Computed values

pristine Ru(0001), reaction CoCp(CO)2 → Co(C5H5)(CO)* + CO* (CoCp(CO)2 = dicarbonyl(cyclopentadienyl)cobalt) at a full inhibitor layer of acetylacetone (enol) (bound by Hacac → C5H7O2* + ½ H2; 2.5 per nm²), less one molecule per cell,, lateral cell area 1.57 nm², under 10 Pa of gas / transition-state theory on optB88-vdW//r2SCAN+rVV10 (remark: not checked against measurements; from a constrained structure, not a true saddle; its electronic state is in doubt; with estimated vibrations) / log k_b (base 10, backward reaction, s⁻¹) at 250 °C 9.8